Calculated properties

Formula & Symmetry & Functional & Result & experiment \\
\hline
Nb & - & SCAN & isotropic shear modulus 16.8 GPa; isotropic Young's modulus 48.8 GPa & shear modulus 37.5 GPa (bcc, polycrystal, 298 K), Young's modulus 104 GPa (bcc) \\
MgCu2 & Fd-3m & vdW-DF2 & isotropic shear modulus 26.5 GPa; isotropic Young's modulus 71.1 GPa; isotropic Poisson's ratio 0.339; elastic constant C11 99.0 GPa; elastic constant C12 61.3 GPa; elastic constant C13 61.3 GPa & shear modulus 36 GPa (Voigt average from measured stiffnesses), C11 123 GPa, C12 71.7 GPa \\